## Hf2Pb in I4/mmm
DFT-PBEsol results
volume: 22.8 Å3/atom

## Li3Si2 in #141
DFT-r2SCAN results
volume: 15.9 Å3/atom